First-principles data

| compound | symmetry | system | method | remark | result | measured |
|---|---|---|---|---|---|---|
| La4MgIr | F-43m | (110) surface, ending in Mg over 5 La | r2SCAN | - | work function φ 2.83 eV | - |
| Hf4FeCo | I422 | (101) surface, ending in Hf over Fe | r2SCAN | - | work function φ 3.86 eV | - |
| cubic perovskite lanthanum aluminate | - | - | r2SCAN | - | enthalpy of formation -3.61 eV per atom | La2Al2O6 (R-3c): formation enthalpy = -3588 kJ/mol (298 K) |
| (010)-oriented monoclinic bismuth titanate surface | - | O-terminated, with 3 O beneath | r2SCAN | - | mean in-plane tensile surface stress -0.7 N/m | - |
| (010)-oriented GaAlSe3 surface | Cc | terminated by a half layer of Ga2Se2, with AlSe2 beneath | r2SCAN+rVV10 | - | displacement of surface selenium atoms away from the middle of the slab -0.15 Å; displacement of surface gallium atoms away from the middle of the slab -1.14 Å | - |
| C15H13F | Cc | oxygen dopant on a fluorine site | r2SCAN+rVV10 with HSE06 band edges | - | number of unpaired electrons in the 0 charge state 1; number of unpaired electrons in the -1 charge state 0.00 | - |
| polar orthorhombic hafnium oxide | Pca21 | strontium–hydrogen defect pair (Sr_Hf–H_i) | HSE06 | the host may rearrange around Sr_Hf–H_i(+2); shallow levels aren't counted | upper limit of the stable charge-state range 2 e | - |
| 4H-silicon carbide | - | nitrogen–nitrogen defect pair (N_i–N_i) | r2SCAN | the host may rearrange around N_i–N_i(+2) | E(+2/0) - E_VBM 1.25 eV | - |
| Nb2Pd3Se8 | Pbam | fluorine dopant on a selenium site, 4h position, fractional coordinates 0.07, 0.38, 0.5 | r2SCAN with HSE06 band edges | - | E(+1/0) - E_VBM 0.67 eV; E_CBM - E(+1/0) 0.34 eV; E(0/-1) - E_VBM 0.99 eV; E_CBM - E(0/-1) 0.01 eV | - |
| PrErH2Cl4 | P-6m2 | interstitial erbium, atomic chemical potentials pinned by the products of host decomposition | r2SCAN+rVV10 with HSE06 band edges | further charges may be stable | ΔH_f (E_F = E_VBM + E_g/2) -0.23 eV | - |
| α-Al2O3 | R-3c | Cl on O's site next to F on O's site | r2SCAN | the host may rearrange around Cl_O(-1) | E_b (energy cost of separating the pair) for (Cl_O–F_O)^-2 from Cl_O^-1 + F_O^-1 1.69 eV | - |
| SrIn2Se4 | Fddd | interstitial Se, in the growth that favours it most | r2SCAN+rVV10 with HSE06 band edges | further charges may be stable | ΔH_f (E_F = E_VBM + E_g/2) 0.90 eV | - |
| ordered Mg0.2Cd0.8S | I-4 | lithium dopant on a magnesium site, in the growth regime where the defect forms most readily | r2SCAN+rVV10 with HSE06 band edges | - | ΔH_f (E_F = E_VBM + E_g/2) 0.37 eV | - |
| Mg15Si | P-6m2 | (10-10) surface, ending in 4 Mg over Mg3Si | r2SCAN | - | work function φ 3.57 eV | - |
| Sr2MnReO6 double perovskite | - | - | r2SCAN | - | magnetic moment 0.36 Bohr magnetons per atom | saturation moment per atom = 0.28 μB (double perovskite, 4.2 K, at 5 T) |
| MnP-type NiSi | Pnma | dilute Rh solute | r2SCAN | it replaces Ni; with a chemical potential of -0.85 eV for the replaced atom | solution enthalpy referenced to the pure solute element -1.51 eV | - |